At the transition-state theory on r2SCAN+rVV10 level, the reaction Si-O + H2 → Si-H + H-O of one molecule with one Si-O bond in SiO2 (amorphous, ordinary density, from bond switching) (attack on Si bonded to 4 O, cleaving one typical 1.6 Å bond to O that bridges 2 Si at 147°) (remark: not checked against measurements; the glass is a bond-switching model; no tunnelling or back reaction) shows a log10 of the frequency factor in s⁻¹ at 900 °C, zero-point term included of 8.2.